In2CS (space group R3m), (11-20) surface, 7.6 Å film by rSCAN -> E_vac − E_CBM 4.34 eV
BCT-zinc(II) oxide(100) slab, thickness t = 11.0 Å by PBEsol -> E_vac − E_CBM 4.77 eV [measured: ZnO (P63mc): electron affinity = 4.35 eV (approximate)]
rock-salt ScN (space group Fm-3m), (001) surface, 6.7 Å film by PBEsol -> E_vac − E_CBM 3.48 eV
InGaSe2 (space group P-3m1), sheet, 3 layers by LDA (remark: doubtful) -> E_vac − E_CBM 4.89 eV
Pb2SnSSe2(11-20) slab (space group P3m1, trigonal), thickness t = 8.6 Å by PBE -> E_vac − E_CBM 3.46 eV
rubidium sulphide, (111) thin film, approx. thickness 9 Å, Cs instead of the outermost Rb by PBE -> E_vac − E_CBM 0.96 eV
gallium sesquisulfide(11-20) slab (space group R-3, rhombohedral), thickness t = 6.2 Å by r²SCAN (remark: doubtful: the cells may differ in a second way, such as a distortion that only some of them made, so their differences needn't come from the stated change) -> E_vac − E_CBM 4.06 eV
ordered PbS0.25Se0.75(110) slab (space group P4/mmm, tetragonal), thickness t = 12.1 Å by PBE (remark: doubtful: the k-points may have missed a band edge, or a crossing of bands) -> E_vac − E_CBM 3.27 eV
NaBiF4 (space group R-3m), (11-20) surface, 4.0 Å film by r²SCAN -> E_vac − E_CBM 2.04 eV
Al3NPAs(11-20) slab (space group P3m1, trigonal), thickness t = 7.3 Å by PBEsol -> E_vac − E_CBM 4.06 eV
ordered Hf0.5Zr0.5O2(010) slab (space group Pmmn, orthorhombic), thickness t = 5.4 Å by HSE06@PBE -> E_vac − E_CBM 1.67 eV
Hg3SeTe2 (space group P3m1), (11-20) surface, 9.0 Å film by LDA -> E_vac − E_CBM 4.33 eV
zinc germanium nitride(11-20) slab (space group R3m, rhombohedral), thickness t = 9.5 Å by LDA -> E_vac − E_CBM 5.38 eV
SiSSe (space group P3m1, trigonal), free-standing 2D crystal, number of layers: 2 by HSE03 (remark: doubtful) -> E_vac − E_CBM 4.77 eV
PbSn4Se5(100) slab (space group I4/mmm, tetragonal), thickness t = 4.2 Å by LDA -> E_vac − E_CBM 3.90 eV
AgInTe2 (space group I-42d), (110) surface, 6.7 Å film by LDA -> E_vac − E_CBM 4.71 eV
Hf2ZrTiS8 (space group P2/m, monoclinic), free-standing 2D crystal, layer count 1 by PBE+D3(BJ) -> E_vac − E_CBM 5.56 eV
zincblende gallium(III) arsenide(110) slab (space group F-43m, cubic), thickness t = 8.0 Å by PBE+D3(BJ) -> E_vac − E_CBM 3.95 eV [measured: electron affinity = 4.07 eV (single crystal, (110) face, photoelectric threshold minus gap)]
ordered Cd0.5Zn0.5S(11-20) slab (space group P3m1, trigonal), thickness t = 3.9 Å by PBE+D3(BJ) -> E_vac − E_CBM 3.49 eV
titanium trisulfide, neutral S-site vacancy (3-fold site) in a sheet, 32-site supercell by r²SCAN (remark: doubtful) -> E_vac − E_CBM 5.21 eV
SnSSe, neutral Sn-site vacancy (next to 4 S and 2 Se) in a sheet, 27-site supercell by PBE (remark: doubtful) -> E_vac − E_CBM 4.85 eV
CuPt-ordered In0.5Al0.5P(11-20) slab, thickness t = 4.0 Å by PBE -> E_vac − E_CBM 3.66 eV
2H-tin(IV) sulfide (space group P-3m1, trigonal), free-standing 2D crystal, number of layers: 2 by r²SCAN -> E_vac − E_CBM 5.22 eV [measured: SnS2 (P-3m1): electron affinity = 4.2 eV]
ordered Ge0.75Si0.25(10-10) slab (space group P63mc, hexagonal), H-terminated 3.5 Å slab by PW91 -> E_vac − E_CBM 3.34 eV
NbNO(110) slab (space group I41md, tetragonal), thickness t = 8.4 Å by LAK -> E_vac − E_CBM 4.40 eV
1T-HfSe2 (space group P-3m1), sheet, 5 layers by HSE06@PBE -> E_vac − E_CBM 4.76 eV
germanium phosphide, Si-for-P substitution (site 1 of 3) in a sheet, substituted fraction x = 1/18 by PBE+D3 (remark: doubtful) -> E_vac − E_CBM 5.17 eV
Ag2GeS3 (space group Cmc21), (010) surface, 10.4 Å film by HSE06 -> E_vac − E_CBM 4.21 eV
MgZnSSe (space group P3m1), (11-20) surface, 6.1 Å film by RPBE -> E_vac − E_CBM 3.17 eV
skippenite (Bi2Se2Te) (space group R-3m), sheet, 1 layer by PBE+D3(BJ) -> E_vac − E_CBM 4.70 eV
aluminium tantalate(001) slab (space group C2/m, monoclinic), thickness t = 12.3 Å by HSE06@PBE -> E_vac − E_CBM 2.30 eV
hafnium orthosilicate(110) slab (space group I41/amd, tetragonal), thickness t = 7.0 Å by PBE -> E_vac − E_CBM 3.53 eV